First-principles data

Within r²SCAN ΔSCF on r²SCAN+rVV10 geometries, a surface Cu atom (bonded to 9 Cu, and to Br of the adsorbate; level with the adsorbate-free surface's top heavy atom; one of 10 alike) beside reacted SnBr4 (split into Br2Sn (on Cu) and 2 × Br (on Cu)) on adsorbate-free Cu(111) (coverage 1.14 × 10¹⁴ cm⁻²) (remark: its lab check passed, but had no case like this; other products may be lower) is found to have a Cu 2p3/2 core-level binding energy (CLBE, Fermi-level reference, aligned to one measured peak) of 932.66 eV, a Cu 2p3/2 chemical shift referenced to the substrate's own Cu 2p3/2 line of -0.14 eV, an initial-state contribution to the Cu 2p3/2 core-level shift relative to the substrate peak of -0.33 eV and a final-state contribution to the Cu 2p3/2 core-level shift relative to the substrate peak of 0.19 eV.